First-principles data

PET-OMat-S (machine-learned potential) run on Cs4Cd2SnSi (Amm2) finished: isotropic shear modulus μ (Hill approximation) = 5.10 GPa, E_Hill = 13.23 GPa, Poisson's ratio (Voigt–Reuss–Hill average) = 0.297, polycrystalline P-wave velocity = 2.069 km s⁻¹, polycrystalline transverse sound velocity = 1.111 km s⁻¹, Debye characteristic temperature from elastic data = 103.5 K
PET-OMat-S (machine-learned potential) run on monoclinic Ta10ZrV (C2/m, monoclinic) finished: isotropic shear modulus μ (Hill approximation) = 28.71 GPa, E_Hill = 81.56 GPa, max. Γ phonon freq. (computed cell) = 182.9 cm-1, energy of mixing ΔE_mix (reference states: Ta5V and Ta5Zr, both in space group Cmmm) = 16.70 meV/atom, Poisson's ratio (Voigt–Reuss–Hill average) = 0.420, polycrystalline P-wave velocity = 3.752 km s⁻¹
PBEsol run on monoclinic Ga3Al3As4Sb2 (Cm, monoclinic) finished: isotropic shear modulus μ (Hill approximation) = 34.91 GPa, E_Hill = 88.24 GPa, max. Γ phonon freq. (computed cell) = 358.8 cm-1, Poisson's ratio (Voigt–Reuss–Hill average) = 0.264, Vickers hardness (empirical model) = 5.271 GPa, polycrystalline P-wave velocity = 4.832 km s⁻¹
SevenNet-l3i5 (machine-learned potential) run on tetragonal barium tetrafluorostannate (BaSnF4) (P4/mmm, tetragonal) finished: isotropic shear modulus μ (Hill approximation) = 20.46 GPa, E_Hill = 55.15 GPa, elastic stiffness c11 = 93.27 GPa, elastic stiffness c12 = 45.51 GPa, elastic stiffness c13 = 42.34 GPa, elastic stiffness c33 = 96.44 GPa